Task: estimate the HSE06 result for ZnSO4 in I-4.
Answer: HSE06 Fermi surface complexity factor for electrons 1, minimum eigenvalue of the electron effective mass tensor at the HSE06 level 0.57 m_0, maximum eigenvalue of the electron effective mass tensor at the HSE06 level 0.61 m_0, assured HSE06 conduction-band complexity factor 1, assured electron DOS mass m_de calculated with the HSE06 hybrid functional 0.59 m_0 and minimum direct CB1–CB2 splitting near the CBM (HSE06, up to 5 eV) 3.62 eV

Task: estimate the HSE06 result for magnesium zinc oxide (Mg4ZnO5) in #87.
Answer: HSE06 Fermi surface complexity factor for electrons 1, minimum eigenvalue of the electron effective mass tensor at the HSE06 level 0.35 m_0, maximum eigenvalue of the electron effective mass tensor at the HSE06 level 0.36 m_0, assured HSE06 conduction-band complexity factor 1 and assured electron DOS mass m_de calculated with the HSE06 hybrid functional 0.35 m_0

Q: What does HSE06 give for Ga2TaSbO8 in #13?
A: The HSE06 Fermi surface complexity factor for electrons is 2.7, the minimum eigenvalue of the electron effective mass tensor at the HSE06 level is 0.95 m_0, the maximum eigenvalue of the electron effective mass tensor at the HSE06 level is 7.63 m_0, the min[E_CB2(k) − E_CB1(k)] for k near the CBM (HSE06) is 0.00 eV, the assured HSE06 conduction-band complexity factor is 1.9 and the assured electron DOS mass m_de calculated with the HSE06 hybrid functional is 2.85 m_0.

Q: What does HSE06 give for beta-GaAlO3?
A: The HSE06 Fermi surface complexity factor for electrons is 1, the minimum eigenvalue of the electron effective mass tensor at the HSE06 level is 0.33 m_0, the maximum eigenvalue of the electron effective mass tensor at the HSE06 level is 0.37 m_0, the min[E_CB2(k) − E_CB1(k)] for k near the CBM (HSE06) is 2.37 eV, the assured HSE06 conduction-band complexity factor is 1 and the assured electron DOS mass m_de calculated with the HSE06 hybrid functional is 0.35 m_0.

Q: What does HSE06 give for calcium scandium aluminum oxide (CaScAl3O7) in #14?
A: The HSE06 Fermi surface complexity factor for electrons is 1, the minimum eigenvalue of the electron effective mass tensor at the HSE06 level is 0.47 m_0, the maximum eigenvalue of the electron effective mass tensor at the HSE06 level is 0.60 m_0, the min[E_CB2(k) − E_CB1(k)] for k near the CBM (HSE06) is 1.02 eV, the assured HSE06 conduction-band complexity factor is 1 and the assured electron DOS mass m_de calculated with the HSE06 hybrid functional is 0.51 m_0.

Task: estimate the HSE06 result for melilite-type Ba2MgSi2O7.
Answer: HSE06 Fermi surface complexity factor for electrons 1, minimum eigenvalue of the electron effective mass tensor at the HSE06 level 0.46 m_0, maximum eigenvalue of the electron effective mass tensor at the HSE06 level 0.55 m_0, min[E_CB2(k) − E_CB1(k)] for k near the CBM (HSE06) 1.05 eV, assured HSE06 conduction-band complexity factor 1 and assured electron DOS mass m_de calculated with the HSE06 hybrid functional 0.48 m_0

Task: estimate the HSE06 result for Tl2GeO3 in Cmc21.
Answer: HSE06 Fermi surface complexity factor for electrons 3.9, minimum eigenvalue of the electron effective mass tensor at the HSE06 level 0.34 m_0, maximum eigenvalue of the electron effective mass tensor at the HSE06 level 0.55 m_0, min[E_CB2(k) − E_CB1(k)] for k near the CBM (HSE06) 0.97 eV, assured HSE06 conduction-band complexity factor 3.9 and assured electron DOS mass m_de calculated with the HSE06 hybrid functional 1.06 m_0

Q: What does HSE06 give for GaPO4 in Pna21?
A: The HSE06 Fermi surface complexity factor for electrons is 1, the minimum eigenvalue of the electron effective mass tensor at the HSE06 level is 0.54 m_0, the maximum eigenvalue of the electron effective mass tensor at the HSE06 level is 0.62 m_0, the min[E_CB2(k) − E_CB1(k)] for k near the CBM (HSE06) is 1.34 eV, the assured HSE06 conduction-band complexity factor is 1 and the assured electron DOS mass m_de calculated with the HSE06 hybrid functional is 0.57 m_0.

Q: What does HSE06 give for scheelite-type YAsO4?
A: The HSE06 Fermi surface complexity factor for electrons is 1, the minimum eigenvalue of the electron effective mass tensor at the HSE06 level is 0.48 m_0, the maximum eigenvalue of the electron effective mass tensor at the HSE06 level is 0.53 m_0, the min[E_CB2(k) − E_CB1(k)] for k near the CBM (HSE06) is 1.35 eV, the assured HSE06 conduction-band complexity factor is 1 and the assured electron DOS mass m_de calculated with the HSE06 hybrid functional is 0.48 m_0.

Q: What does HSE06 give for monoclinic Ga2O3?
A: The HSE06 Fermi surface complexity factor for electrons is 1, the minimum eigenvalue of the electron effective mass tensor at the HSE06 level is 0.27 m_0, the maximum eigenvalue of the electron effective mass tensor at the HSE06 level is 0.28 m_0, the assured HSE06 conduction-band complexity factor is 1, the assured electron DOS mass m_de calculated with the HSE06 hybrid functional is 0.27 m_0 and the minimum direct CB1–CB2 splitting near the CBM (HSE06, up to 5 eV) is 3.39 eV.

Q: What does HSE06 give for BeGeN2 in #26?
A: The HSE06 Fermi surface complexity factor for electrons is 1, the minimum eigenvalue of the electron effective mass tensor at the HSE06 level is 0.26 m_0, the maximum eigenvalue of the electron effective mass tensor at the HSE06 level is 0.38 m_0, the min[E_CB2(k) − E_CB1(k)] for k near the CBM (HSE06) is 1.27 eV, the assured HSE06 conduction-band complexity factor is 1 and the assured electron DOS mass m_de calculated with the HSE06 hybrid functional is 0.31 m_0.

Task: estimate the HSE06 result for lutetium gold oxide (LuAuO2) in #194.
Answer: HSE06 Fermi surface complexity factor for electrons 3.4, minimum eigenvalue of the electron effective mass tensor at the HSE06 level 0.36 m_0, maximum eigenvalue of the electron effective mass tensor at the HSE06 level 0.93 m_0, min[E_CB2(k) − E_CB1(k)] for k near the CBM (HSE06) 0.30 eV, assured HSE06 conduction-band complexity factor 3.4 and assured electron DOS mass m_de calculated with the HSE06 hybrid functional 1.04 m_0

Task: estimate the HSE06 result for Be2GaPN4 in #7.
Answer: HSE06 Fermi surface complexity factor for electrons 3.1, minimum eigenvalue of the electron effective mass tensor at the HSE06 level 0.46 m_0, maximum eigenvalue of the electron effective mass tensor at the HSE06 level 0.92 m_0, min[E_CB2(k) − E_CB1(k)] for k near the CBM (HSE06) 0.05 eV, assured HSE06 conduction-band complexity factor 2.1 and assured electron DOS mass m_de calculated with the HSE06 hybrid functional 0.97 m_0

Q: What does HSE06 give for Ga4Ge3O12 in #10?
A: The HSE06 Fermi surface complexity factor for electrons is 1, the minimum eigenvalue of the electron effective mass tensor at the HSE06 level is 0.26 m_0, the maximum eigenvalue of the electron effective mass tensor at the HSE06 level is 0.33 m_0, the min[E_CB2(k) − E_CB1(k)] for k near the CBM (HSE06) is 1.44 eV, the assured HSE06 conduction-band complexity factor is 1 and the assured electron DOS mass m_de calculated with the HSE06 hybrid functional is 0.29 m_0.

Q: What does HSE06 give for SnO(SO4) in #15?
A: The HSE06 Fermi surface complexity factor for electrons is 1, the minimum eigenvalue of the electron effective mass tensor at the HSE06 level is 0.47 m_0, the maximum eigenvalue of the electron effective mass tensor at the HSE06 level is 0.72 m_0, the min[E_CB2(k) − E_CB1(k)] for k near the CBM (HSE06) is 2.74 eV, the assured HSE06 conduction-band complexity factor is 1 and the assured electron DOS mass m_de calculated with the HSE06 hybrid functional is 0.61 m_0.

Task: estimate the HSE06 result for Mg4B6O13 in #217.
Answer: HSE06 Fermi surface complexity factor for electrons 1, minimum eigenvalue of the electron effective mass tensor at the HSE06 level 0.64 m_0, maximum eigenvalue of the electron effective mass tensor at the HSE06 level 0.64 m_0, assured HSE06 conduction-band complexity factor 1, assured electron DOS mass m_de calculated with the HSE06 hybrid functional 0.62 m_0 and minimum direct CB1–CB2 splitting near the CBM (HSE06, up to 5 eV) 3.57 eV

Q: What does HSE06 give for calcium neodymium aluminum oxide (CaNd2Al2O7) in #139 (remark: without spin-orbit coupling)?
A: The HSE06 Fermi surface complexity factor for electrons is 1, the minimum eigenvalue of the electron effective mass tensor at the HSE06 level is 0.53 m_0, the maximum eigenvalue of the electron effective mass tensor at the HSE06 level is 0.79 m_0, the min[E_CB2(k) − E_CB1(k)] for k near the CBM (HSE06) is 1.57 eV, the assured HSE06 conduction-band complexity factor is 1 and the assured electron DOS mass m_de calculated with the HSE06 hybrid functional is 0.59 m_0.

Q: What does HSE06 give for Y2Si3O9 in #193?
A: The HSE06 Fermi surface complexity factor for electrons is 1, the minimum eigenvalue of the electron effective mass tensor at the HSE06 level is 0.57 m_0, the maximum eigenvalue of the electron effective mass tensor at the HSE06 level is 0.59 m_0, the min[E_CB2(k) − E_CB1(k)] for k near the CBM (HSE06) is 0.44 eV, the assured HSE06 conduction-band complexity factor is 1 and the assured electron DOS mass m_de calculated with the HSE06 hybrid functional is 0.57 m_0.

Task: estimate the HSE06 result for calcite-type ZnCO3.
Answer: HSE06 Fermi surface complexity factor for electrons 2.1, minimum eigenvalue of the electron effective mass tensor at the HSE06 level 0.57 m_0, maximum eigenvalue of the electron effective mass tensor at the HSE06 level 1.21 m_0, min[E_CB2(k) − E_CB1(k)] for k near the CBM (HSE06) 0.13 eV, assured HSE06 conduction-band complexity factor 2.1 and assured electron DOS mass m_de calculated with the HSE06 hybrid functional 1.15 m_0

Q: What does HSE06 give for Mg3ZnO4 in Pm-3m?
A: The HSE06 Fermi surface complexity factor for electrons is 1, the minimum eigenvalue of the electron effective mass tensor at the HSE06 level is 0.31 m_0, the maximum eigenvalue of the electron effective mass tensor at the HSE06 level is 0.31 m_0, the assured HSE06 conduction-band complexity factor is 1, the assured electron DOS mass m_de calculated with the HSE06 hybrid functional is 0.30 m_0 and the minimum direct CB1–CB2 splitting near the CBM (HSE06, up to 5 eV) is 3.91 eV.

Task: estimate the HSE06 result for clinopyroxene MgGeO3 in #15.
Answer: HSE06 Fermi surface complexity factor for electrons 1, minimum eigenvalue of the electron effective mass tensor at the HSE06 level 0.37 m_0, maximum eigenvalue of the electron effective mass tensor at the HSE06 level 0.41 m_0, min[E_CB2(k) − E_CB1(k)] for k near the CBM (HSE06) 2.3 eV, assured HSE06 conduction-band complexity factor 1 and assured electron DOS mass m_de calculated with the HSE06 hybrid functional 0.38 m_0

Task: estimate the HSE06 result for Sr6Si2O9Te in #225.
Answer: HSE06 Fermi surface complexity factor for electrons 1, minimum eigenvalue of the electron effective mass tensor at the HSE06 level 0.45 m_0, maximum eigenvalue of the electron effective mass tensor at the HSE06 level 0.45 m_0, min[E_CB2(k) − E_CB1(k)] for k near the CBM (HSE06) 0.26 eV, assured HSE06 conduction-band complexity factor 1 and assured electron DOS mass m_de calculated with the HSE06 hybrid functional 0.41 m_0

Q: What does HSE06 give for BeSi4O9 in #5?
A: The HSE06 Fermi surface complexity factor for electrons is 1, the minimum eigenvalue of the electron effective mass tensor at the HSE06 level is 0.49 m_0, the maximum eigenvalue of the electron effective mass tensor at the HSE06 level is 0.52 m_0, the min[E_CB2(k) − E_CB1(k)] for k near the CBM (HSE06) is 1.53 eV, the assured HSE06 conduction-band complexity factor is 1 and the assured electron DOS mass m_de calculated with the HSE06 hybrid functional is 0.50 m_0.

Q: What does HSE06 give for calcium neodymium aluminum oxide (CaNdAlO4) in #62 (remark: without spin-orbit coupling)?
A: The HSE06 Fermi surface complexity factor for electrons is 1, the minimum eigenvalue of the electron effective mass tensor at the HSE06 level is 0.52 m_0, the maximum eigenvalue of the electron effective mass tensor at the HSE06 level is 0.54 m_0, the min[E_CB2(k) − E_CB1(k)] for k near the CBM (HSE06) is 0.89 eV, the assured HSE06 conduction-band complexity factor is 1 and the assured electron DOS mass m_de calculated with the HSE06 hybrid functional is 0.52 m_0.